Simulation summary

At the r2SCAN+rVV10 level, a surface Si atom (bonded to 3 Si, and to O of the adsorbate; 3.1 Å below the adsorbate-free surface's top heavy atom; one of 4 alike) beside reacted RuO4 (split into Ru (on Si) and 4 × O (on Si)) on 2×1-reconstructed Si(100) slab with both atoms of every dimer singly Cl-terminated (adsorbed at an areal density of 0.85/nm²) (remark: other products may be lower) shows a shortest Si-Si bond distance of 2.31 Å, a longest Si–Si bond of 2.37 Å and a distance from surface Si to the bonded O atom of the adsorbate of 1.72 Å.